We ran HSE06@PBE on the (010) surface of Ga₂AlPAs₂ (Cm) (5.9 Å thick film) and found that its calculated smallest direct gap is 1.429 eV.